B3LYP-D4/C-PCM run on aqueous-phase Si–Cl scission of Si(OH)3-Cl by the OH⁻ ion, 3 extra explicit H2O, [etchant] = 1 M, direct route, no adduct (remark: this method missed its lab check) finished: Gibbs energy rise at 25 °C (between the two points that set ωB97M-V's barrier) = 55.0 kJ/mol
B3LYP-D4/C-PCM run on the aqueous cleavage of the Si-N bond of Si(OH)3-NHSi(OH)3 (a cluster model of silicon nitride) by H3PO4, 3 further explicit waters, etchant at 1 mol/L, associative path (remark: this method missed its lab check; ωB97M-V's Si-N barriers are far below those from measured etch rates) finished: Gibbs energy rise at 25 °C (between the two points that set ωB97M-V's barrier) = 21.1 kJ/mol
B3LYP-D4/C-PCM run on aqueous cleavage of the Si-As bond of Si(OH)3-AsH2 (a cluster model of arsenic-doped silicon) by HF, 3 additional explicit water molecules, 1 M etchant, associative mechanism (remark: this method missed its lab check) finished: Gibbs energy rise at 25 °C (between the two points that set ωB97M-V's barrier) = 59.9 kJ/mol
B3LYP-D4/C-PCM run on scission of the boron–fluorine bond of the anion [BF3-F]⁻ by aqueous OH⁻, 3 extra explicit H2O, [etchant] = 1 M, direct route, no adduct (remark: this method missed its lab check; continuum solvation is poor at so high a charge) finished: Gibbs energy rise at 25 °C (between the two points that set ωB97M-V's barrier) = 191.6 kJ/mol
B3LYP-D4/C-PCM run on the aqueous cleavage of the Ge-O bond of Ge(OH)F2-OGe(OH)3 (a cluster model of GeO2) by HCl, 3 further explicit waters, etchant at 1 mol/L, its parts already together, associative path (remark: this method missed its lab check) finished: Gibbs energy rise at 25 °C (between the two points that set ωB97M-V's barrier) = 33.8 kJ/mol
B3LYP-D4/C-PCM run on wet-etch step in which HBr in water breaks the Ge-S bond of the GeS2 cluster model GeH2(OH)-SGeH3, adduct-free direct pathway, 1 M etchant as a preformed complex, 3 added explicit waters (remark: this method missed its lab check) finished: Gibbs energy rise at 25 °C (between the two points that set ωB97M-V's barrier) = 71.6 kJ/mol
B3LYP-D4/C-PCM run on the aqueous cleavage of the Si-Ge bond of Si(SiH3)2(OH)-GeH3 (a cluster model of SiGe) by OH⁻, 3 further explicit waters, etchant at 1 mol/L, direct path with no adduct (remark: this method missed its lab check; ωB97M-V's barriers for Ge and SiGe are far above those from measured etch rates) finished: Gibbs energy rise at 25 °C (between the two points that set ωB97M-V's barrier) = 70.7 kJ/mol
B3LYP-D4/C-PCM run on the aqueous cleavage of the B-O bond of BF2-OSi(OH)3 (a cluster model of borosilicate glass) by HF, 3 further explicit waters, etchant at 1 mol/L, associative path (remark: this method missed its lab check; rough, as its top isn't a saddle) finished: Gibbs energy rise at 25 °C (between the two points that set ωB97M-V's barrier) = 96.3 kJ/mol
B3LYP-D4/C-PCM run on the aqueous cleavage of the Ge-Ge bond of Ge(GeH3)(OH)2-GeH3 (a cluster model of germanium) by NH3, 3 further explicit waters, etchant at 1 mol/L, direct path with no adduct (remark: this method missed its lab check; ωB97M-V's barriers for Ge and SiGe are far above those from measured etch rates) finished: Gibbs energy rise at 25 °C (between the two points that set ωB97M-V's barrier) = 126.4 kJ/mol
B3LYP-D4/C-PCM run on aqueous cleavage of the Si-O bond of Si(C2H5)(OH)2-OSiH3 (a cluster model of a low-k film or a silane's monolayer) by water (helped by H3PO4), 3 additional explicit water molecules, 1 M etchant, associative mechanism (remark: this method missed its lab check) finished: Gibbs energy rise at 25 °C (between the two points that set ωB97M-V's barrier) = 103.9 kJ/mol
B3LYP-D4/C-PCM run on cleavage of the Si–O bond by aqueous F⁻ in the Si(OH)F2-OSiH3 cluster model of SiO2, no further explicit waters, etchant at 1 mol/L, associative path (remark: this method missed its lab check; with so few waters the separated reactants lie too high, so the etchant seems too reactive) finished: Gibbs energy rise at 25 °C (between the two points that set ωB97M-V's barrier) = 94.3 kJ/mol
B3LYP-D4/C-PCM run on aqueous cleavage of the Si-O bond of Si(OH)2-O in the ring Si(OH)2O(Si(OH)2O) (a cluster model of strained SiO2) by HF with H3O⁺, 1 M pre-complexed etchant, +3 explicit H2O, associative route (remark: this method missed its lab check) finished: Gibbs energy rise at 25 °C (between the two points that set ωB97M-V's barrier) = 23.8 kJ/mol
B3LYP-D4/C-PCM run on aqueous Ge-Si oxidation by CH3CO3H (SiGe cluster model: Ge(SiH3)(OH)2-SiH3), 3 extra explicit H2O, [etchant] = 1 M, multistep oxidation pathway (remark: this method missed its lab check; ωB97M-V's barriers for Ge and SiGe are far above those from measured etch rates) finished: Gibbs energy rise at 25 °C (between the two points that set ωB97M-V's barrier) = 67.9 kJ/mol
B3LYP-D4/C-PCM run on wet-etch step in which HF in water breaks the Si-O bond of the SiO2 cluster model SiF3-OSiH3, 3 additional explicit water molecules, 1 M etchant, associative mechanism (remark: this method missed its lab check) finished: Gibbs energy rise at 25 °C (between the two points that set ωB97M-V's barrier) = 35.5 kJ/mol
B3LYP-D4/C-PCM run on the aqueous cleavage of the Si-Ge bond of Si(OSiH3)2(GeH3)-GeH3 (a cluster model of SiGe under its native oxide) by HF2⁻, 3 further explicit waters, etchant at 1 mol/L, associative path (remark: this method missed its lab check; ωB97M-V's barriers for Ge and SiGe are far above those from measured etch rates) finished: Gibbs energy rise at 25 °C (between the two points that set ωB97M-V's barrier) = 65.9 kJ/mol
B3LYP-D4/C-PCM run on HF2⁻-induced rupture of the Si–Si bond in the model SiGe cluster SiH2(OH)-Si(SiH3)2GeH3 in water, 3 additional explicit water molecules, 1 M etchant, associative mechanism (remark: this method missed its lab check; rough, as its top isn't a saddle) finished: Gibbs energy rise at 25 °C (between the two points that set ωB97M-V's barrier) = 75.0 kJ/mol
B3LYP-D4/C-PCM run on aqueous H2O2 oxidation of the Si–H bond in the SiGe model cluster Si(GeH3)(OH)2–H, 3 extra explicit H2O, [etchant] = 1 M, multistep oxidation pathway (remark: this method missed its lab check) finished: Gibbs energy rise at 25 °C (between the two points that set ωB97M-V's barrier) = 102.0 kJ/mol
B3LYP-D4/C-PCM run on H3PO4 pathway for Si–N cleavage of the SiO_xN_y model cluster Si(OSiH3)(NH2)2-NHSiH3 in water, 3 additional explicit water molecules, 1 M etchant, associative mechanism (remark: this method missed its lab check; probably overstates the barrier, as another protonated group would leave first; ωB97M-V's Si-N barriers are far below those from measured etch rates) finished: Gibbs energy rise at 25 °C (between the two points that set ωB97M-V's barrier) = 55.6 kJ/mol
B3LYP-D4/C-PCM run on the aqueous cleavage of the Si-O bond of Si(OSi(OH)3)(OH)2-OSi(OH)3 (a cluster model of SiO2) by HF2⁻, 3 further explicit waters, etchant at 1 mol/L, associative path (remark: this method missed its lab check) finished: Gibbs energy rise at 25 °C (between the two points that set ωB97M-V's barrier) = 56.5 kJ/mol
B3LYP-D4/C-PCM run on Si-C cleavage by OH⁻(aq) in Si(CH2SiH3)2F-CH2SiH3 (cluster model for SiC or SiCO), 3 additional explicit water molecules, 1 M etchant, associative mechanism (remark: this method missed its lab check) finished: Gibbs energy rise at 25 °C (between the two points that set ωB97M-V's barrier) = 125.5 kJ/mol
B3LYP-D4/C-PCM run on reaction of the SiO2 model cluster Si(OSiH3)(OH)2-OSiH3 with OH⁻ and N(CH3)4⁺ in water that breaks the Si–O bond, 1 M pre-complexed etchant, +3 explicit H2O, associative route (remark: this method missed its lab check) finished: Gibbs energy rise at 25 °C (between the two points that set ωB97M-V's barrier) = 80.6 kJ/mol
B3LYP-D4/C-PCM run on wet-chemical oxidation of the Si-H bond in a Si(GeH3)(SiH3)(OH)-H cluster representing SiGe by aqueous HO2⁻, 3 extra explicit H2O, [etchant] = 1 M, multistep oxidation pathway (remark: this method missed its lab check) finished: Gibbs energy rise at 25 °C (between the two points that set ωB97M-V's barrier) = 64.0 kJ/mol
B3LYP-D4/C-PCM run on aqueous Ti(OH)3-OTi(OH)3 + HF + H3O⁺ reaction (Ti–O cleavage, TiO2 cluster model), reactants plus 3 explicit H2O, preformed etchant complex conc. 1 M, incoming group attaches to the metal first (remark: this method missed its lab check; the metal has fewer neighbors than in many solids, so may react far more easily than its film; the metal may hold too few waters; ωB97M-V's barriers on metals are below measured ones; forms with a further bridge, which can be much lower, were left out) finished: Gibbs energy rise at 25 °C (between the two points that set ωB97M-V's barrier) = 41.1 kJ/mol
B3LYP-D4/C-PCM run on the aqueous cleavage of the Si-Si bond of SiF2-Si on an edge of a ten-atom cage cut from silicon and capped with H, as on a (100) face (a cluster model of silicon) by F⁻, 3 further explicit waters, etchant at 1 mol/L, associative path (remark: this method missed its lab check) finished: Gibbs energy rise at 25 °C (between the two points that set ωB97M-V's barrier) = 65.1 kJ/mol
B3LYP-D4/C-PCM run on SiH2(OH)-SiH2F + CH3CO3H reaction (aqueous Si-Si oxidation, cluster model of Si), 3 extra explicit H2O, [etchant] = 1 M, multistep oxidation pathway (remark: this method missed its lab check) finished: Gibbs energy rise at 25 °C (between the two points that set ωB97M-V's barrier) = 49.1 kJ/mol
B3LYP-D4/C-PCM run on Ge–Si bond cleavage in GeH2(SiH3)-SiH3 (a cluster model of SiGe) by H2F3⁻ in aqueous solution, 3 extra explicit H2O, [etchant] = 1 M, direct route, no adduct (remark: this method missed its lab check; ωB97M-V's barriers for Ge and SiGe are far above those from measured etch rates) finished: Gibbs energy rise at 25 °C (between the two points that set ωB97M-V's barrier) = 179.5 kJ/mol
B3LYP-D4/C-PCM run on the aqueous cleavage of the Si-N bond of Si(NH2)(OH)2-NH2 (a cluster model of silicon nitride) by OH⁻, 3 further explicit waters, etchant at 1 mol/L, associative path (remark: this method missed its lab check; ωB97M-V's Si-N barriers are far below those from measured etch rates) finished: Gibbs energy rise at 25 °C (between the two points that set ωB97M-V's barrier) = 54.9 kJ/mol
B3LYP-D4/C-PCM run on aqueous cleavage of the Si-O bond of Si(OH)3-OB(OH)3⁻ (a cluster model of borosilicate glass) by HF with H3O⁺, 1 M pre-complexed etchant, +3 explicit H2O, associative route (remark: this method missed its lab check) finished: Gibbs energy rise at 25 °C (between the two points that set ωB97M-V's barrier) = 59.8 kJ/mol
B3LYP-D4/C-PCM run on aqueous reaction in which a water molecule, assisted by HF, cleaves the Si-F bond of Si(OH)3-F, 3 additional explicit water molecules, 1 M etchant, associative mechanism (remark: this method missed its lab check) finished: Gibbs energy rise at 25 °C (between the two points that set ωB97M-V's barrier) = 71.6 kJ/mol
B3LYP-D4/C-PCM run on the aqueous oxidation of the Ga-P bond of Ga(OH)2(H2O)-PH2 (a cluster model of GaP) by HO2⁻, 3 further explicit waters, etchant at 1 mol/L, multistep oxidation (remark: this method missed its lab check; B3LYP-D4 and ωB97M-V disagree, so the saddle may be misplaced; the metal has fewer neighbors than in many solids, so may react far more easily than its film; the metal may hold too few waters; ωB97M-V's barriers on metals are below measured ones) finished: Gibbs energy rise at 25 °C (between the two points that set ωB97M-V's barrier) = 75.1 kJ/mol
B3LYP-D4/C-PCM run on aqueous cleavage of the Si-C bond of Si(OH)3-CH2OH (a cluster model of a low-k film, as made or after a plasma) by HF2⁻, 3 additional explicit water molecules, 1 M etchant, associative mechanism (remark: this method missed its lab check; B3LYP-D4 and ωB97M-V disagree, so the saddle may be misplaced) finished: Gibbs energy rise at 25 °C (between the two points that set ωB97M-V's barrier) = 167.4 kJ/mol
B3LYP-D4/C-PCM run on the aqueous cleavage of the Si-O bond of Si(OH)2F-OSiH3 (a cluster model of SiO2) by H2SO4, 3 further explicit waters, etchant at 1 mol/L, its parts already together, associative path (remark: this method missed its lab check) finished: Gibbs energy rise at 25 °C (between the two points that set ωB97M-V's barrier) = 64.0 kJ/mol